Compound	Theory	Net moment [μB/atom]
Cu3Au-type Ir₃Ta	r2SCAN	0.0